First-principles data

PdGeSb₂S₆ in P-1 / r2SCAN+rVV10 / total magnetic moment per atom: 0.00 μB per atom
CuCoIn₂Se₅ (copper cobalt indium selenide) in Pm / r2SCAN+rVV10 / total magnetic moment per atom: 0.00 μB per atom
Cr3Ni3Pd in C2/m / r2SCAN meta-GGA / total magnetic moment per atom: 0.15 μB per atom
Rb₄SiCl₃ in I-43m / r2SCAN meta-GGA / total magnetic moment per atom: 0.00 μB per atom